First-principles data

Task: estimate the r2SCAN+rVV10 result for a Ga atom (bonded to 3 Cl, and to O of the surface) of intact adsorbed GaCl3 on α-cristobalite SiO₂(101) surface with 4.9 single silanol groups per nm² (coverage 0.61 per nm²).
Answer: shortest Ga-Cl bond distance 2.12 Å, longest Ga–Cl bond length 2.16 Å, adsorbate–surface Ga–O bond length 2.00 Å and height above the topmost non-hydrogen atom of the adsorbate-free surface 1.8 Å

Q: What does DFT (r2SCAN) give for an O atom (bonded to 2 In and 1 Ga; 3.57 Å from the defect) at interstitial H (charge +1; as a hydroxyl; nearest metals In at 2.6 Å, In at 2.7 Å, Ga at 3.0 Å, Ga at 3.1 Å and Zn at 3.1 Å) in a-InGaZnO₄ at a low density of 5.24 g/cm³ (remark: such values missed their lab check; a learned potential made the glass)?
A: The ¹⁷O quadrupole coupling C_Q (eQV_zz/h) is 5.28 MHz and the asymmetry η_Q of the quadrupole coupling tensor is 0.36.

Task: estimate the r2SCAN on r2SCAN+rVV10 geometries result for a C atom (bonded to 2 H, C and S) of intact adsorbed BuSH on amorphous HfO2 with 6.7 OH per nm² (coverage 0.84 per nm²) (remark: one small patch, and a learned potential made the glass).
Answer: Q_Bader of C (ground state) -0.09 e, final-state Bader charge of C, including the core-hole charge -1.09 e and screening electrons gained by the adsorbate with the core hole (Bader count, which overstates charge transfer) 0.14